Calculated properties

Compound  Symmetry  Case  Functional  Result
zinc-blende GaAs  F-43m, #216  Se_As–H_i pair, defect charge 0, point group C3v  RPBE at r2SCAN's lattice  H–Ga bond length at the defect (64-site supercell, single k-point) 1.635 Å
zinc-blende GaSb  F-43m, #216  V_Sb–H_i pair, q = 0, point group Cs  DFT-r2SCAN  H–Ga bond length at the defect (64-site supercell, single k-point) 1.571 Å; net spin magnetic moment 0 μB